crystal & case & theory & average bond distance between Pt and the carboxyl O of the ligand [angstrom] & average Pt–OH bond length [angstrom] & average Pt–O distance to the coordinated water molecules [angstrom] & number of H-bonds donated by the solute to the outer waters & number of HOH···solute hydrogen bonds from the outer waters \\
\hline
[Pt(C$_{2}$O$_{4}$)(OH)(H$_{2}$O)]⁻(aq) & square planar, singlet, ligand bound by 2 carboxyl O; ligand, in any protonation state: oxalate & B3LYP-D4/C-PCM with 12 explicit outer waters & 2.035 & 2.015 & 2.055 & 2 & 8 \\